| compound | space group | case | theory | atomic volume [Å3/atom] |
|---|---|---|---|---|
| V₂WMo₂ | No. 166 | - | PET-OMat-S (machine-learned potential) | 14.9 |
| CrGeAl₂ | No. 139 | at 5 GPa | PBEsol | 13.7 |